First-principles data

| Formula | Symmetry | System | Theory | ΔHf [eV/atom] | measured |
|---|---|---|---|---|---|
| La4PbSnNF | Pmn21 | - | r²SCAN | -1.57 | - |
| InSb2Te4 | R-3m | - | r2SCAN+rVV10 | -0.19 | - |
| Li2Mg5BeIn2Te10 | P1 | - | r2SCAN+rVV10 | -0.84 | - |
| Cs3TiS3 | C2/m | - | r²SCAN | -1.52 | - |
| LiGdZn6Ni8(CN)32 | P222 | - | r²SCAN | 0.12 | - |
| SrCu2(BO3)2 | I-42m | - | r²SCAN | -2.10 | - |
| Sc8Hf6N9 | R-3m | - | r²SCAN | -1.69 | - |
| cinnabar-type HgSe | - | - | r2SCAN+rVV10 | -0.25 | HgSe (F-43m): formation enthalpy = -10.35 kcal/mol, or -0.2244 eV/atom (298 K) |
| BaNi5Ga3 | P4/mmm | - | r²SCAN | -0.29 | - |
| MgInF5 | P-1 | - | r²SCAN | -3.18 | - |
| ScNb2Al3 | Cmmm | - | r²SCAN | -0.36 | - |
| LuTaO4 | I41/a | - | r2SCAN+U | -3.61 | - |
| NaLiHfN2 | P3m1 | - | r²SCAN | -1.12 | - |
| Zn8B12O25 | P-43m | - | GGA-PBEsol | -2.15 | - |
| Bi4TeSe4S | R-3m | - | r2SCAN+rVV10 | -0.39 | - |
| NaBa4SiS4 | I-4 | - | r2SCANh | -1.95 | - |
| As15Te2S16Br15 | P1 | - | HSE06+D3 | -0.27 | - |
| TiNbO3 | R-3 | - | r²SCAN | -2.79 | - |
| ThZr2Ge2N | Pmmn | - | r²SCAN | -1.14 | - |
| NiV11O18 | P1 | - | r²SCAN | -2.56 | - |
| Mg2CdAs2 | P63mc | NSP calculation | r²SCAN | -0.56 | - |
| Fe2AlC | P63/mmc | - | r²SCAN | 0.04 | - |
| BaNi7Al8 | R3m | NSP calculation | r²SCAN | -0.57 | - |
| FePd6Pb2 | I4/mmm | - | r²SCAN | -0.24 | - |